Task: estimate the transition-state theory on r²SCAN+rVV10 result for tris(cyclopentadienyl)lanthanum adsorbed on bare TiN(100) (1.16 nm² cell, gas at 10 Pa) (remark: not checked against measurements).
Answer: log10 of the equilibrium site occupancy (fraction of sites) by the intact molecule at 250 °C, neglecting reactions -2.8

Task: estimate the r²SCAN+rVV10 result for the reaction [C5H4N]H* + MoCl5 → [C5H4N]MoCl4* + HCl at a full inhibitor layer of pyridine (bound by pyridine → C5H4N* + H*; 2.0 per nm²) on native oxide of molybdenum, modeled as amorphous MoO3 with 4.1 OH per nm² (surface cell area 1.46 nm²) (remark: not checked against measurements; may be too low, as electrons probably enter the slab's coarsely sampled conduction band; one patch of a glass that a learned potential made).
Answer: net reaction energy with reactants and products at infinite separation -1.74 eV

Task: estimate the transition-state theory on HSE06-D3(BJ)//r²SCAN+rVV10 result for bis(ethylcyclopentadienyl)ruthenium adsorbed on a full inhibitor layer of (3-aminopropyl)triethoxysilane (bound by APTES → SiC9H22NO3* + H*; 1.7 per nm²), less one molecule per cell, on amorphous Si3N4 with 4.3 NH2 and 4.3 NH per nm² (1.16 nm² cell, gas at 10 Pa) (remark: not checked against measurements; one patch of a glass that a learned potential made; the slab has a lower form; with estimated vibrations).
Answer: log10 of the equilibrium site occupancy (fraction of sites) by the intact molecule at 250 °C, neglecting reactions -3.1

Task: estimate the r²SCAN+rVV10 result for the reaction Ru(dmpd)2 → Ru(dmpd)* + dmpd* (Ru(dmpd)2 = bis(2,4-dimethylpentadienyl)ruthenium) at a full inhibitor layer of aniline (bound by aniline → C6H6N* + ½ H2; 5.4 per nm²), less one molecule per cell, on bare Cu(111) (1.48 nm² cell) (remark: not checked against measurements; a surface atom is drawn up, over an unknown barrier; from a constrained structure, not a true saddle; the inhibitors move aside, over an unknown barrier).
Answer: apparent barrier (transition state vs. separated reactants) 3.06 eV, transition-state energy relative to the adsorbed state 3.64 eV and ΔETS, inhibited minus uninhibited surface, each at its best site 2.76 eV

Task: estimate the transition-state theory on HSE06-D3(BJ)//r²SCAN+rVV10 result for MoCl5 adsorbed on a full inhibitor layer of aniline (bound by aniline → aniline*; 0.9 per nm²) on amorphous Al2O3 slab terminated by 7.2 F per nm² (1.11 nm² supercell, gas pressure 10 Pa) (remark: not checked against measurements; one patch of a glass that a learned potential made; the slab has a lower form; with estimated vibrations).
Answer: log10 of the equilibrium site occupancy (fraction of sites) by the intact molecule at 400 °C, neglecting reactions -6.7

Task: estimate the r²SCAN+rVV10 result for the reaction O-H* + MoO2Cl2 → O-MoOCl2(OH)* on hydroxylated hexagonal La2O3(0001) slab with a surface OH concentration of 10.0 nm⁻² (surface cell area 1.20 nm²) (remark: not checked against measurements; other bonds change too; the slab has a lower form; the surface has many forms, and lower ones may exist).
Answer: E(adsorbed products) − E(separated reactants) -2.38 eV

Task: estimate the optB88-vdW//r²SCAN+rVV10 result for the reaction O-H* + Ru(cymene)(chd) → O-Ru(cymene)(chd·H)* (Ru(cymene)(chd) = (1,3-cyclohexadiene)(p-cymene)ruthenium) on amorphous Ta2O5 with 4.7 OH per nm² (1.27 nm² cell) (remark: not checked against measurements; one patch of a glass that a learned potential made; other bonds change too; the slab has a lower form).
Answer: E(adsorbed products) − E(separated reactants) -1.40 eV

Task: estimate the rev-vdW-DF2//r²SCAN+rVV10 result for the reaction MoF6 → MoF6* (between the inhibitors) at a full inhibitor layer of trimethoxy(propyl)silane (bound by Si(nPr)(OMe)3 → SiC5H13O2* + CH2O* + ½ H2; 2.0 per nm²) on bare Mo(110) (1.54 nm² cell) (remark: not checked against measurements; other bonds change too).
Answer: E(adsorbed products) − E(separated reactants) -3.24 eV

Q: What does optB88-vdW//r²SCAN+rVV10 give for the reaction O-H* + Mo(cht)(CO)3 → O-Mo(CO)3(cht·H)* (Mo(cht)(CO)3 = tricarbonyl(cycloheptatriene)molybdenum) on (0001) surface of wurtzite CoO bearing 5.7 bridging OH groups per square nanometre, representing cobalt native oxide (surface cell area 1.40 nm²) (remark: r2SCAN+rVV10 missed its lab check on barriers; this method nearly closes the oxide's gap)?
A: The apparent barrier (transition state vs. separated reactants) is -0.15 eV.

Q: What does optB88-vdW//r²SCAN+rVV10 give for the reaction O-H* + Ru(dmbd)(CO)3 → O-Ru(CO)3(dmbd·H)* (Ru(dmbd)(CO)3 = tricarbonyl(2,3-dimethylbutadiene)ruthenium) on dimerized Si(100)-(2×1) slab bearing one OH per dimer along one side of the row and one H per dimer along the other (surface cell area 1.18 nm²) (remark: not checked against measurements)?
A: The E(adsorbed products) − E(separated reactants) is -0.59 eV.

Task: estimate the r²SCAN+rVV10 result for an inhibitor layer of butanethiol (bound by BuSH + OH* → C4H9S* + H2O) on GaN(0001) with 0.75 ML OH + 0.25 ML H2O on the surface Ga atoms (1.05 nm² supercell, coverage of 1.0 molecules/nm²) (remark: the slab has a lower form; this layer may not form).
Answer: mean S–Ga bond distance between adsorbate and surface 2.28 Å, mean Bader (QTAIM) charge of a molecule's largest adsorbed fragment -0.46 e and dipole moment change per cell with respect to the uninhibited surface (positive end outward = positive) 0.10 e Å

Task: estimate the transition-state theory on optB88-vdW//r²SCAN+rVV10 result for tricarbonyl(trimethylenemethane)ruthenium adsorbed on a full inhibitor layer of acetylacetone (enol) (bound by Hacac + OH* → C5H7O2* + H2O; 2.5 per nm²), less one molecule per cell, on model Ru native oxide: disordered RuO2 overlayer on Ru(0001), 3.8 OH per nm² (surface cell area 1.57 nm²) (remark: not checked against measurements; its electronic state is in doubt; one patch of a glass that a learned potential made; with estimated vibrations).
Answer: Arrhenius parameter Ea of molecular desorption at 250 °C 0.94 eV, log10 k_des (k_des in s⁻¹) for desorption of the intact molecule at 150 °C 6.3, log10 k_des (k_des in s⁻¹) for desorption of the intact molecule at 250 °C 8.5 and log10 k_des (k_des in s⁻¹) for desorption of the intact molecule at 350 °C 9.9